Simulation summary

compound & functional & remark & reaction energy with each species adsorbed separately [eV] \\
\hline
surface reaction MoO$_{2}$(NH)Cl(ads) → MoO$_{2}$(NH)(ads) + Cl(ads) on the Mo/N-terminated (001) plane of β-Mo$_{2}$N & rev-vdW-DF2 & this method puts whole depositions too far uphill; the program warned about an electronic state & 0.13 \\